First-principles data

gaseous CCl, name: chloromethylidyne radical
functional: ωB97M-V//ωB97X-D3(BJ)
remark: not checked against measurements
IP_vert: 9.02 eV
electron affinity (vertical): 0.86 eV
negative-ion vertical detachment energy: 1.56 eV

H-adsorbed Si(111) (θ = 10.4 H/nm², clean starting surface: 2×2 with adatoms and rest atoms), surface unit cell of 1.53 nm²
functional: RPBE//r2SCAN+rVV10
remark: a rebuilt layer, which a real surface needn't reach; r2SCAN+rVV10 missed its lab check on level shifts
vacuum level offset between the modified and unmodified surfaces (modified minus unmodified), referenced to the bulk-like region of the slab: -0.19 eV

bixbyite scandia, Sc-site Sn, Wyckoff 8a site, 6-fold coordinated by O, mean neighbour distance 2.12 Å
functional: r2SCAN with HSE06 band edges
remark: such peaks were too low in GaN; this method missed its lab check on levels
E_em (radiative h⁺ capture, initial charge -1): 2.64 eV

BH2N(C(CH3)(NCH3))(CH3)/Cu(111)
functional: detailed balance with unit sticking on optB88-vdW//rev-vdW-DF2
remark: the same calculation in rev-vdW-DF2 missed its lab check on binding energies
log10 k_des (s⁻¹) at 200 °C: 6.8
log10 k_des (s⁻¹) at 300 °C: 8.9
log10 k_des (s⁻¹) at 400 °C: 10.4

EtSH adsorbed on bare amorphous InGaZnO4, associative (non-dissociative) adsorption at 0.86 nm⁻²
functional: HSE06-D3//r2SCAN+rVV10
remark: not checked against measurements; one small patch, and a learned potential made the glass; at best metastable, as a reacted form is lower in r2SCAN+rVV10
E_ads (negative for stable adsorption): -1.16 eV

Langmuir–Hinshelwood step acac(a) + HCOOH(a) → Hacac(a) + HCOO(a) over Ir(211), Hacac: acetylacetone (enol), acac: acetylacetonate
functional: harmonic transition-state theory on r2SCAN+rVV10//rev-vdW-DF2
remark: the same calculation in rev-vdW-DF2 missed its lab check on barriers; the saddle is mainly another motion than the bond's breaking
log10 of the forward rate constant in s⁻¹ at 200 °C, per site at unit coverages: 8.1
log10 of the forward rate constant in s⁻¹ at 300 °C, per site at unit coverages: 8.8
log10 of the forward rate constant in s⁻¹ at 400 °C, per site at unit coverages: 9.3
log10 k_b (s⁻¹ per site, unit coverages) at 300 °C: 4.0

Al7BN8 (Cm), B-site Ti, alloy with ordered site occupancies
functional: DD-RSH-CAM
remark: this method missed its lab check on levels
PL FWHM (300 K, hole capture, initial charge 0): 0.71 eV

polar Pca2₁ phase of ZrO2 with 6.25 cat.% Al and compensating vacancies on 1.56% of O sites, the Al filling adjacent cation planes perpendicular to b in turn, no external stress, supercell composition Zr30Al2O63
functional: r2SCAN+rVV10
average volume per cation: 33.80 Å^3
average anion off-centring along the polar direction, relative to the fluorite sites: 0.224 Å

V3Zn2N (vanadium zinc nitride) (P4_132), r2SCAN-relaxed structure
functional: LAK
ρ₀λ figure of merit in the constant-mean-free-path approximation: 46.5 ×10⁻¹⁶ Ω m²

free-standing (101) slab of tetragonal (P42/nmc) ZrO2 with 3 cation layers, indexed using lattice constants 3.6 × 3.6 × 5.2 Å, uncoated, variable-cell relaxation in plane, as-cut area basis
functional: r2SCAN+rVV10
remark: not checked against measurements; the film left that phase as it relaxed, and what it became depends on the search
effective coordination number in cation layer 1 from the surface, averaged over both faces: 6.9
effective coordination number in cation layer 2 from the surface, averaged over both faces: 7.8

SiO2 film on Si3N4, Si atom (bonded to 3 N at 1.69 to 1.79 Å and 1 Si at 2.53 Å; 1.8 Å from the defect's centre; 6.7 Å into the amorphous Si3N4 from the interface) at an N vacancy (charge -1; 5.8 Å into the amorphous Si3N4 from the interface) in a stack
functional: hybrid DFT (HSE06)
remark: one small model of the interface
ground-state IAO charge of Si: 1.14 e

α-cristobalite SiO2(101) surface with 4.9 single silanol groups per nm², band of the antisymmetric C-H stretch of CH3 bonded to N (the highest in wavenumber of 3 such; one mode per cell) at the reacting site after the step O-H* + Mo(NtBu)2(NMe2)2 → O-Mo(NtBu)2(NMe2)* + HNMe2, 1.6 nm² supercell
functional: DFT-PBEsol
remark: not checked against measurements; the product may have lower forms
out-of-plane IR intensity per cell: 0.5 km/mol

MoO(NH)(OH)*-to-MoO(H2O)N* conversion on Mo/N-terminated beta-Mo2N(001)
functional: RPBE//rev-vdW-DF2
transition-state energy relative to the adsorbed reactant: 1.42 eV

amorphous Ga-Zn oxide (Ga:Zn = 1:5), O atom (neighbours Ga at 1.84 Å (which has 3 O), Zn at 1.89 Å (4 O), Zn at 2.01 Å (4 O), Zn at 2.41 Å (4 O); 2.44 Å from the defect) at an O vacancy (charge +1; the missing O was bonded to 1 Ga and 3 Zn; nearest metals Ga at 1.7 Å, Zn at 1.9 Å, Zn at 2.2 Å, Zn at 2.7 Å and Zn at 3.3 Å)
functional: HSE06 on r2SCAN geometries
remark: not checked against measurements; a learned potential made the glass; the structure isn't a minimum in HSE06; this form is never the stable one in HSE06
Fermi contact coupling A_iso of ¹⁷O: -25.8 MHz
smallest-magnitude principal component of the oxygen-17 hyperfine interaction: -13.0 MHz
intermediate-magnitude principal value of the ¹⁷O hyperfine tensor: -13.5 MHz
principal ¹⁷O hyperfine coupling constant of largest magnitude: -50.9 MHz

gaseous Mo(NMe2)⁻, quintet, anion of: (dimethylamido)molybdenum
functional: ωB97X-D3(BJ)
ZPVE: 2.169 eV

YAG (YAG) (Ia-3d), Al-site Sn, Wyckoff 16a site, 6-fold coordinated by O, mean neighbour distance 1.92 Å
functional: DFT (r2SCAN)
remark: this charge state isn't settled
nearest-neighbour distance d_NN of Sn (neighbour: O), charge 0: 2.17 Å
distance of the Sn atom from the lattice site, charge 0: 0.00 Å
nearest-neighbour distance d_NN of Sn (neighbour: O), charge -1: 2.31 Å
distance of the Sn atom from the lattice site, charge -1: 0.02 Å